polar Pca2₁ phase of Hf0.5Zr0.5O2 with 12.5 cat.% Al and compensating vacancies on 3.12% of O sites, -2% biaxial strain relative to the polar phase's (001) plane, lowest-energy orientation for this phase, one Hf14Zr14Al4O62 SQS cell by HSE06 on r²SCAN+rVV10 geometries (remark: not checked against measurements) → E − E(monoclinic film) 74.6 meV per formula unit
polar Pca2₁ phase of ZrO2 with 6.25 cat.% La and compensating vacancies on 1.56% of O sites, +3% biaxial strain relative to the polar phase's (111) plane, lowest-energy orientation for this phase, one Zr30La2O63 SQS cell by r²SCAN+rVV10 (remark: not checked against measurements) → E − E(monoclinic film) 42.2 meV per formula unit
antipolar orthorhombic (Pbca) ZrO2 with La on 12.5% of the cation sites and compensating vacancies on 3.12% of the O sites, clamped to the polar phase's (001) plane at -2% biaxial strain, in its own lowest orientation, one quasi-random Zr28La4O62 cell by HSE06 on r²SCAN+rVV10 geometries (remark: not checked against measurements) → E − E(monoclinic film) -17.8 meV per formula unit